CaMg2F6 (C2/m)
functional: G0W0 from r²SCAN
theoretical spin-orbit-corrected G0W0 minimum direct gap: 12.18 eV
theoretical difference between the direct and fundamental band gaps (G0W0+SOC): 0.02 eV

Na2InAlTe4 (I-4)
functional: G0W0 from r²SCAN (with r²SCAN's spin-orbit coupling added)
theoretical spin-orbit-corrected G0W0 minimum direct gap: 2.90 eV
theoretical difference between the direct and fundamental band gaps (G0W0+SOC): 0.00 eV